Q: What does the Boltzmann equation for a metal (on r2SCAN's electron-phonon coupling, with PBEsol's spin-orbit correction) give for IrLaGeSi2 (I4mm, no. 107)?
A: The electronic mean free path ℓ at T = 300 K from r²SCAN, with any spin–orbit coupling correction included is 8.5 nm, the phonon-limited electrical resistivity at 300 K is 29.72 micro-ohm cm, the r2SCAN resistivity of a square wire of width 8 nm at 300 K, including any spin-orbit correction is 45.5 micro-ohm cm, the r2SCAN Drude scattering time τ of electrons at 300 K, including any SOC correction is 13.3 fs, the ratio of worst-direction to best-direction resistivity in r2SCAN, after any SOC correction is 1.20 and the phonon-limited resistivity at 300 K along the most conductive direction (r2SCAN, with any spin-orbit correction) is 26.48 micro-ohm cm.